r2SCAN predicts that In8As in I4/mmm has a states at the Fermi level per eV per atom of its element (In 5s) of 0.11, a states at the Fermi level per eV per atom of its element (In 5p) of 0.31, a states at the Fermi level per eV per atom of its element (As 4s) of 0.066 and a states at the Fermi level per eV per atom of its element (As 4p) of 0.55.
r2SCAN gives Ni3Sr in R-3m a shear modulus of 35.9 GPa, a Young's modulus of 93.2 GPa, a Poisson ratio of 0.30, a density of 6.07 g/cm³, a hydrostatic bulk modulus of 73.5 GPa and a universal anisotropy index of 4.4.